| Formula | Space group | System | Method | Remark | Result |
|---|---|---|---|---|---|
| tetragonal Zn2Pt2La | I4/mmm, tetragonal | (100)-oriented surface, thickness t = 4.0 Å | PET-OMAD-S (machine-learned potential) | - | surface energy 1.1 J/m² |
| rhombohedral Ni3Co3W2 | R32, rhombohedral | - | r2SCAN | doubtful: the reference from which the result counts may be unsound | formation energy per atom 0.1 eV/atom |
| LiMgInO3 | Imm2 | - | r2SCAN | doubtful | harmonic mean of the directional hole effective masses 1.159 m₀ |
| tetragonal Al7AgCa2 | P4mm, tetragonal | - | PBEsol+D3(BJ) | - | DOS near E_F (about ±0.4 eV) 0.267 states/eV per atom |
| tetragonal Ni3Ti5 | P4/mmm, tetragonal | titanium-site scandium (Sc_Ti) (14-fold site), substituted fraction x = 1/20 | LDA | - | DOS near E_F (about ±0.4 eV) 1.117 states/eV per atom |
| tetragonal Zn3Pd2Ni | P4/mmm, tetragonal | - | SevenNet-0 (machine-learned potential) | doubtful: it relaxed to a cell whose proportions differ from the given one's by over 8% | arithmetic mean of the Voigt and Reuss shear moduli 22.37 GPa; VRH Young's modulus 63.61 GPa; C11 147.5 GPa; C12 130.0 GPa; C13 131.3 GPa; C33 139.8 GPa |
| HfZrAsP | P63mc | Nb substituting for Zr, 1 in 8 | optB88-vdW | doubtful: it includes the strain energy of another functional's geometry | substitution energy E_sub 1.5 eV |
| trigonal Zr4Sb2AsP | P-3m1, trigonal | (11-20)-oriented surface, thickness t = 7.7 Å | PBEsol | - | surface energy 1.6 J/m² |
| trigonal Rh2SrO6 | P-31m, trigonal | neutral missing oxygen atom (v_O), cell size N_atoms = 27 | r2SCAN | - | DOS near E_F (about ±0.4 eV) 0.431 states/eV per atom; spin polarization around the Fermi energy -44.90 %; total spin moment per cell 9.989 μ_B; largest on-site spin moment 0.895 μ_B |
| orthorhombic Zn4Ti7HfN4 | Aem2, orthorhombic | dopants on mutually distant sites | OFR2 | doubtful: it includes the strain energy of another functional's geometry | energy change ΔE on forming the pair from isolated defects 0.005 eV |
| cubic GaAl3As4 | P-43m, cubic | - | r2SCAN | - | formation energy per atom -0.6 eV/atom |
| AcZnPO | P4/nmm | (100) surface, 6.1 Å film | r2SCAN | - | electron affinity (EA) 2.8 eV |
| monoclinic Zn3Cd5Se8 | Cm, monoclinic | neutral cadmium antisite on the zinc site (Cd_Zn) (site 1 of 3), vs. pure elements, 32 atoms/cell | PBEsol | - | defect formation energy 0.1 eV |
| trigonal Al8Hf3Sc | P3m1, trigonal | aluminum-site lead (Pb_Al) (site 3 of 4), substituted fraction x = 1/24 | BLYP | doubtful: it includes the strain energy of another functional's geometry | substitution energy E_sub 2.3 eV |
| tetragonal Al2AuTi3 | P4/mmm, tetragonal | neutral hydrogen in an interstitial position (H_i), cell size N_atoms = 24 | WC | - | DOS near E_F (about ±0.4 eV) 0.870 states/eV per atom |
| tetragonal Zr4Se3S | I4mm, tetragonal | - | GFN1-xTB (tight binding) | doubtful: it relaxed to a cell whose proportions differ from the given one's by over 8% | average volume per atom 21 Å³ per atom |